Simulation summary

[DD-r²SCANH with spin-orbit coupling] GeNb2O6 in Cc: energy by which the lowest direct gap exceeds the band gap with the DD-r2SCANH functional = 0.05 eV
[DD-r²SCANH with spin-orbit coupling] Na3BiO(OH)4·2H2O in P-1: energy by which the lowest direct gap exceeds the band gap with the DD-r2SCANH functional = 0.08 eV
[DD-r²SCANH with spin-orbit coupling] Tl2Sn2S5 in C2/c: energy by which the lowest direct gap exceeds the band gap with the DD-r2SCANH functional = 0.07 eV
[DD-r²SCANH] Ca5Si2N6 in C2/c: energy by which the lowest direct gap exceeds the band gap with the DD-r2SCANH functional = 0.21 eV
[DD-r²SCANH with spin-orbit coupling] YInO3 in P63cm: energy by which the lowest direct gap exceeds the band gap with the DD-r2SCANH functional = 0.29 eV
[DD-r²SCANH with spin-orbit coupling] Sr3Si2As4 in C2/c: energy by which the lowest direct gap exceeds the band gap with the DD-r2SCANH functional = 0.00 eV
[DD-r²SCANH] Nd3Cu3Sb4 in I-43d (remark: 4f levels left out): energy by which the lowest direct gap exceeds the band gap with the DD-r2SCANH functional = 0.08 eV
[DD-r²SCANH with spin-orbit coupling] Sc3GaO6 in R-3: energy by which the lowest direct gap exceeds the band gap with the DD-r2SCANH functional = 0.11 eV
[DD-r²SCANH with spin-orbit coupling] chalcopyrite silver aluminium diselenide: energy by which the lowest direct gap exceeds the band gap with the DD-r2SCANH functional = 0.00 eV
[DD-r²SCANH with spin-orbit coupling] hafnium zirconate in P2_1/c: energy by which the lowest direct gap exceeds the band gap with the DD-r2SCANH functional = 0.00 eV
[DD-r²SCANH with spin-orbit coupling] InSnBr3 in R3c: energy by which the lowest direct gap exceeds the band gap with the DD-r2SCANH functional = 0.13 eV
[DD-r²SCANH with spin-orbit coupling] Cd2GeI6 in R-3m: energy by which the lowest direct gap exceeds the band gap with the DD-r2SCANH functional = 0.21 eV